DFT results

Task: estimate the DFT-PBE result for In$_{4}$AlP$_{5}$ (space group R3m, no. 160) (-2.4% biaxial strain parallel to (10$\bar{1}$0)).
Answer: hole effective mass (harmonic mean over directions) 0.174 m₀, elastic strain energy 11.74 meV/atom and average in-plane stress (tensile positive) -3.141 GPa

Q: What does DFT-PBEsol give for Y$_{3}$GaO$_{6}$ (space group Cmc2$_{1}$, no. 36) (+1% uniaxial deformation along [001], cell otherwise fixed) (remark: doubtful)?
A: The hole effective mass (harmonic mean over directions) is 1.985 m₀.

Task: estimate the DFT (r2SCAN) result for HfSn2PtSe8 (space group C2/m).
Answer: hole effective mass (harmonic mean over directions) 0.657 m₀

Task: estimate the AM05 result for BiGaS$_{3}$ (space group P2$_{1}$/m, no. 11).
Answer: hole effective mass (harmonic mean over directions) 1.793 m₀

Q: What does AM05 give for MgZnO$_{2}$ (space group R3m, no. 160) (-2.25% biaxial strain parallel to (10$\bar{1}$0)) (remark: doubtful)?
A: The hole effective mass (harmonic mean over directions) is 0.723 m₀.

Task: estimate the DFT-PBE result for KCu2NbSe4 (space group Ama2) (at 4 GPa) (remark: doubtful).
Answer: hole effective mass (harmonic mean over directions) 0.910 m₀

Q: What does DFT-PBE give for Sr$_{2}$HfTiO$_{6}$ (space group P4/mmm, no. 123) (+4.5% biaxial strain parallel to (110))?
A: The hole effective mass (harmonic mean over directions) is 1.431 m₀, the elastic strain energy is 53.34 meV/atom and the average in-plane stress (tensile positive) is 13.05 GPa.

Q: What does DFT-PBEsol give for InGa$_{2}$P$_{2}$As (space group Imm2, no. 44)?
A: The hole effective mass (harmonic mean over directions) is 0.128 m₀.

Task: estimate the DFT (LDA) result for α-CsPbI$_{3}$.
Answer: hole effective mass (harmonic mean over directions) 0.083 m₀

Q: What does DFT-PBEsol give for BaSrTi$_{2}$O$_{6}$ (space group P4/mmm, no. 123) (remark: doubtful)?
A: The hole effective mass (harmonic mean over directions) is 1.135 m₀.

Task: estimate the PBE+D3 result for Li$_{3}$Bi (space group P6$_{3}$/mmc, no. 194) (uniaxial [0001] strain of -1.6%).
Answer: hole effective mass (harmonic mean over directions) 0.253 m₀

Q: What does DFT (r2SCAN) give for BaSrMn$_{2}$O$_{6}$ (space group P$\bar{6}$m2, no. 187) (uniaxial [1$\bar{1}$00] strain of +1.2%) (remark: not the ground state; doubtful)?
A: The hole effective mass (harmonic mean over directions) is 3.135 m₀.

Q: What does DFT (r2SCAN) give for ScYAl2O6 (space group Imm2)?
A: The hole effective mass (harmonic mean over directions) is 1.178 m₀.

Task: estimate the PBE+D3(BJ) result for W$_{4}$Se$_{7}$Te (space group P3m1, no. 156) (+1.5% biaxial strain parallel to (0001)).
Answer: hole effective mass (harmonic mean over directions) 0.985 m₀, elastic strain energy 6.025 meV/atom and average in-plane stress (tensile positive) 3.156 GPa

Task: estimate the DFT (r2SCAN) result for arsenopyrite FeAsS (remark: doubtful).
Answer: hole effective mass (harmonic mean over directions) 1.566 m₀

Q: What does DFT-PBE give for Ga$_{3}$Al$_{2}$As$_{5}$ (space group I$\bar{4}$m2, no. 119)?
A: The hole effective mass (harmonic mean over directions) is 0.118 m₀.